When Y$_{2}$PaRu$_{2}$ (#15) is calculated with isotropic Eliashberg theory in PBEsol, the superconducting temperature by isotropic Eliashberg theory is 12.8 K.
We ran isotropic Eliashberg theory in r2SCAN on KLa2Sc2Ru2As2O5 (I4/mmm) and found that its superconducting temperature by isotropic Eliashberg theory is 0.0 K.
When Nb2MoGe2 (P4/mbm) is calculated with isotropic Eliashberg theory in PBEsol, the superconducting temperature by isotropic Eliashberg theory is 3.8 K.
When LiIn$_{4}$Se$_{5}$ (#87) is calculated with isotropic Eliashberg theory in PBEsol, the superconducting temperature by isotropic Eliashberg theory is 2.5 K.
We ran isotropic Eliashberg theory in r2SCAN on MgAgB (#164) (spin-orbit: if heavy) and found that its superconducting temperature by isotropic Eliashberg theory is 0.3 K.
We ran isotropic Eliashberg theory in r2SCAN on Mg3B5C (R32) and found that its superconducting temperature by isotropic Eliashberg theory is 0.0 K.
When PaTe$_{3}$ (#11) (spin-orbit: if heavy) is calculated with Eliashberg theory (on r2SCAN's linear response, with PBEsol's spin-orbit correction), the superconducting temperature by isotropic Eliashberg theory is 0.0 K, the superconducting temperature by anisotropic Eliashberg theory in r2SCAN, with any correction for spin-orbit coupling is 0.0 K, the electron-phonon coupling λ is 0.20, the logarithmic mean energy of the phonons that couple in r2SCAN, with any correction for spin-orbit coupling is 10.0 meV, the Sommerfeld coefficient γ in r2SCAN, with any correction for spin-orbit coupling is 10.60 mJ/(mol K²) and the product of λ and the phonons' mean square energy in r2SCAN, with any correction for spin-orbit coupling is 26 meV².
We ran isotropic Eliashberg theory in PBEsol on ordered Ta$_{0.25}$Nb$_{0.75}$C (#221) and found that its superconducting temperature by isotropic Eliashberg theory is 10.2 K.
When Ti2Nb3B2 (Pmmn) (spin-orbit: if heavy) is calculated with isotropic Eliashberg theory in r2SCAN, the superconducting temperature by isotropic Eliashberg theory is 7.5 K.
When Y$_{2}$CuSi$_{3}$ (#187) (spin-orbit: if heavy) is calculated with isotropic Eliashberg theory in r2SCAN, the superconducting temperature by isotropic Eliashberg theory is 0.6 K.
When Ti$_{7}$Al (#187) (spin-orbit: if heavy) is calculated with isotropic Eliashberg theory in r2SCAN, the superconducting temperature by isotropic Eliashberg theory is 2.6 K.
We ran Eliashberg theory (on r2SCAN's linear response, with PBEsol's spin-orbit correction) on HfZrTa4Nb4 (P4/m) (spin-orbit: if heavy) and found that its superconducting temperature by isotropic Eliashberg theory is 15.4 K, its superconducting temperature by anisotropic Eliashberg theory in r2SCAN, with any correction for spin-orbit coupling is 15.7 K, its electron-phonon coupling λ is 1.48, its logarithmic mean energy of the phonons that couple in r2SCAN, with any correction for spin-orbit coupling is 12.0 meV, its Sommerfeld coefficient γ in r2SCAN, with any correction for spin-orbit coupling is 88.40 mJ/(mol K²) and its London penetration depth without defects in r2SCAN, with any correction for spin-orbit coupling is 62 nm.
When LiMgB$_{3}$ (#166) (spin-orbit: if heavy) is calculated with isotropic Eliashberg theory in r2SCAN, the superconducting temperature by isotropic Eliashberg theory is 12.9 K.
When CoNiSi$_{4}$ (#166) (spin-orbit: if heavy) is calculated with isotropic Eliashberg theory in r2SCAN, the superconducting temperature by isotropic Eliashberg theory is 0.0 K.
When Tb2InGe2 (P4/mbm) is calculated with isotropic Eliashberg theory in r2SCAN, the superconducting temperature by isotropic Eliashberg theory is 1.7 K.
When PdPb3Bi2 (P4/nmm) is calculated with isotropic Eliashberg theory in PBEsol, the superconducting temperature by isotropic Eliashberg theory is 3.8 K.
We ran isotropic Eliashberg theory in r2SCAN on LiPd$_{2}$Si (#225) (spin-orbit: if heavy) and found that its superconducting temperature by isotropic Eliashberg theory is 1.0 K.
We ran isotropic Eliashberg theory in r2SCAN on Cu$_{2}$ZnS$_{6}$ (#58) (spin-orbit: if heavy) and found that its superconducting temperature by isotropic Eliashberg theory is 0.0 K.
When AlTi$_{4}$N$_{5}$ (#139) is calculated with isotropic Eliashberg theory in PBEsol, the superconducting temperature by isotropic Eliashberg theory is 12.7 K.
We ran isotropic Eliashberg theory in r2SCAN on In3S4 (C2/m) and found that its superconducting temperature by isotropic Eliashberg theory is 3.0 K.
We ran isotropic Eliashberg theory in r2SCAN on PrB$_{4}$ (#127) and found that its superconducting temperature by isotropic Eliashberg theory is 0.0 K.
We ran isotropic Eliashberg theory in r2SCAN on Pd$_{2}$Ga$_{3}$Ge (#115) (spin-orbit: if heavy) and found that its superconducting temperature by isotropic Eliashberg theory is 2.8 K.
We ran isotropic Eliashberg theory in r2SCAN on LiMgB$_{2}$ (#160) (spin-orbit: if heavy) and found that its superconducting temperature by isotropic Eliashberg theory is 9.3 K.
When Ge$_{4}$Te$_{5}$ (#164) (spin-orbit: if heavy) is calculated with Eliashberg theory (on r2SCAN's linear response, with PBEsol's spin-orbit correction), the superconducting temperature by isotropic Eliashberg theory is 3.1 K, the superconducting temperature by anisotropic Eliashberg theory in r2SCAN, with any correction for spin-orbit coupling is 4.3 K, the electron-phonon coupling λ is 0.81, the logarithmic mean energy of the phonons that couple in r2SCAN, with any correction for spin-orbit coupling is 7.3 meV, the Sommerfeld coefficient γ in r2SCAN, with any correction for spin-orbit coupling is 14.79 mJ/(mol K²) and the London penetration depth without defects in r2SCAN, with any correction for spin-orbit coupling is 97 nm.
When Zr$_{3}$ON (#148) is calculated with isotropic Eliashberg theory in r2SCAN, the superconducting temperature by isotropic Eliashberg theory is 5.5 K.
When Ni$_{3}$Be$_{2}$Si$_{4}$ (#44) is calculated with isotropic Eliashberg theory in r2SCAN, the superconducting temperature by isotropic Eliashberg theory is 5.3 K.
We ran Eliashberg theory (on r2SCAN's linear response, with PBEsol's spin-orbit correction) on Pt$_{2}$GaGe$_{3}$ (#115) (spin-orbit: if heavy) and found that its superconducting temperature by isotropic Eliashberg theory is 0.2 K, its superconducting temperature by anisotropic Eliashberg theory in r2SCAN, with any correction for spin-orbit coupling is 0.3 K, its electron-phonon coupling λ is 0.40, its logarithmic mean energy of the phonons that couple in r2SCAN, with any correction for spin-orbit coupling is 11.5 meV, its Sommerfeld coefficient γ in r2SCAN, with any correction for spin-orbit coupling is 5.17 mJ/(mol K²) and its London penetration depth without defects in r2SCAN, with any correction for spin-orbit coupling is 46 nm.
When Ti8N7 (Fm-3m) is calculated with isotropic Eliashberg theory in r2SCAN, the superconducting temperature by isotropic Eliashberg theory is 18.3 K.
When SrMg$_{2}$Ag$_{4}$ (#139) is calculated with isotropic Eliashberg theory in r2SCAN, the superconducting temperature by isotropic Eliashberg theory is 0.0 K.
When SrBi3 (Pm-3m) is calculated with isotropic Eliashberg theory in r2SCAN, the superconducting temperature by isotropic Eliashberg theory is 4.8 K. Measurements on it find a superconducting temperature of 5.62 K (L1_2).
When BaAg$_{3}$AlSi (#187) is calculated with isotropic Eliashberg theory in PBEsol, the superconducting temperature by isotropic Eliashberg theory is 3.8 K.
When Ni3ZnN (Pm-3m) (spin-orbit: if heavy) is calculated with isotropic Eliashberg theory in r2SCAN, the superconducting temperature by isotropic Eliashberg theory is 10.0 K. In experiments on it, the superconducting temperature is 3 K (cubic anti-perovskite).